First-principles data

crystal & space group & case & theory & remark & electronic density of states near the Fermi level (within about 0.4 eV) [states/eV per atom] \\
\hline
MoAlB MAB phase & - & neutral Mo vacancy, calculated in a cell of 30 atoms & r²SCAN & - & 0.294 \\
ordered PtNiSi$_{0.5}$Ge$_{1.5}$ & I4mm & - & GGA-PBE & doubtful: the average over energy may be far from the value at the Fermi level itself, and can even change the other way & 0.266 \\